DFT results

Compound & Symmetry & Case & experiment & Functional & Result \\
\hline
B2 CoAl & Pm-3m & - & - & DFT-PBEsol & density of states within about 0.2 eV of the Fermi level 0.402 states/eV per atom; mean Fermi velocity 2.944 10⁵ m/s; Drude plasma energy (mean over directions) 4.030 eV; resistivity times mean free path, ρλ (mean over directions) 17.00 10⁻¹⁶ Ω m² \\
Zn$_2$CdSeTe$_2$ & I$\bar{4}$m2, #119 & - & - & DFT-PBE & formation energy -0.4 eV/atom \\
Al$_2$GaAs$_2$Sb & I$\bar{4}$m2, #119 & - & - & DFT-PBEsol & lattice constant a 4.132 Å; lattice constant c 17.51 Å; density 4.392 g/cm³; mean distance to the nearest neighbour 2.507 Å \\
diamond cubic silicon & Fd$\bar{3}$m, #227 & - & bulk modulus 99 GPa (experimental reference value) & DFT-PBE & bulk modulus 89 GPa \\
LuOF & R-3m & - & - & PET-OMAD-S (machine-learned potential) & elastic constant C44 82.00 GPa; Poisson's ratio (Hill average) 0.202; longitudinal speed of sound in a polycrystal 5.375 km/s; transverse speed of sound in a polycrystal 3.283 km/s; elastic Debye temperature 462.7 K \\
FeSi-type AlPt & - & - & - & DFT-PBE & volume 15 Å³/atom \\
Cu2Al3 & P-3m1 & -2% biaxial strain in the (0001) plane & - & DFT-PBE & calculated band gap 0.0 eV \\
LiSbTe2 & R-3m & - & - & PET-OMAD-S (machine-learned potential) & bulk modulus 30 GPa \\